Computed values

crystal & space group & functional & result \\
\hline
Pt8Sb & C2/m & HSE06 & theoretical E_gap 0.0 eV \\
Cu3SbTe2Se2 & C2, monoclinic & PET-OMAD-S (machine-learned potential) & bulk modulus B0 60 GPa \\